First-principles data

[r2SCAN] hexagonal Sr4MgSiTe2Se (P6_3/mmc): volume = 32.6 Å³ per atom
[r2SCAN+rVV10] Ce2MnN3 (Immm): net moment = 0.00 μB per atom
[r2SCAN+rVV10] hexagonal Pd6Ge2Bi (P-62m): bulk modulus = 148 GPa
[HSEsol] monoclinic In16SnSe8S15 (Cm): net moment = 0.00 μB per atom
[r2SCAN+rVV10] trigonal Al2GeS4 (P-3m1): bulk modulus = 41 GPa
[r2SCAN+U] monoclinic AlWO4 (110) surface (P2_1/c): surface energy = 1.46 J/m²
[HSE06] ZnPt3O6 (Cmmm): computed least direct gap = 1.28 eV, computed band gap with spin-orbit coupling = 1.11 eV
[r2SCAN] trigonal Ti2Ru3Sb (P-3m1): volume = 15.1 Å³ per atom
[r2SCAN] orthorhombic Zr2Si3As (Cmcm): computed band gap = 0.00 eV
[r2SCAN] hexagonal Sc6FePd2 (10-10) surface (P-62m): surface energy = 1.20 J/m²
[r2SCAN+D4] Lu2Te3 (R-3m): volume = 33.3 Å³ per atom
[r2SCAN] tetragonal BeZnSi2As4 (I-42m): bulk modulus = 81 GPa
[r2SCAN] triclinic Ba9PbBi16O34 (P1): energy of formation = -1.77 eV per atom
[r2SCAN+rVV10, against HSE06's band edges] monoclinic Cs2InGaTeS3 (C2/c), Sb_Te center: defect's donor level, below the conduction-band bottom = 2.66 eV, defect's acceptor level, above the valence-band top = 1.62 eV, defect's deepest level, from the nearer band edge = 1.55 eV, peak energy of the acceptor's emission = 1.22 eV, defect's classical barrier to capture = 0.95 eV
[r2SCAN] hexagonal Mo3P4 (P6_3/mmc): volume = 15.2 Å³ per atom
[PBEsol] cubic Rh3In5Te2 (321) surface (I-43m): surface energy = 0.83 J/m²
[r2SCAN+rVV10] trigonal Ca7Cd2Se3S6 (01-16) surface (P-3m1): ionization potential = 4.56 eV
[r2SCAN] rhombohedral Ac2FeGaO6 (R32): net moment = 0.00 μB per atom
[r2SCAN+rVV10] trigonal GdIn13Se21 (P3): volume = 27.7 Å³ per atom
[r2SCAN] monoclinic Cs4Li4Cu2Ga2Se5S3 (C2): density = 4.38 g/cm³, energy above competing phases = 19 meV/atom, cohesive energy = 3.40 eV/atom
[r2SCAN] rhombohedral HfZrC2 (R-3m): net moment = 0.00 μB per atom
[r2SCAN] trigonal MgPdWO6 (P312): net moment = 0.00 μB per atom
[r2SCAN] monoclinic LiCu5P2S8 (023) surface (Pm) (remark: perhaps lowered by a distortion): surface energy = 0.34 J/m²
[PBEsol] trigonal Ta8Pt2C7 (P-3m1): shear modulus = 138 GPa, Young's modulus = 361 GPa